formula; symmetry; theory; remark; magnetic moment [μ_B/atom]
Sm2O2Te; I4/mmm; DFT-r2SCAN; 4f moments left out; 0.0
monoclinic BiTiO3Cl; No. 12; r2SCAN+rVV10; -; 0.0
cubic CaTbAl4; No. 216; BEEF-vdW; 4f moments left out; 0.0
Hf2IrGa8; P4/mmm; DFT-r2SCAN; -; 0.0
monoclinic Nb2WO6(SeO4)2; No. 5; HSE06+D3; -; 0.0
tetragonal Li4(SO4)S; No. 111; DFT (LDA); -; 0.0
YCBr; C2/m; optB86b-vdW; -; 0.0
fergusonite-type NdTaO4; -; DFT-r2SCAN; 4f moments left out; 0.0
cubic LiPaRh2; No. 225; DFT-r2SCAN; -; 0.0
bromargyrite (AgBr); -; DFT-r2SCAN; -; 0.0
hexagonal NdCuO2; No. 194; DFT-r2SCAN; 4f moments left out; 0.0
tetragonal Tb2Cu2In; No. 127; DFT-r2SCAN; 4f moments left out; 0.0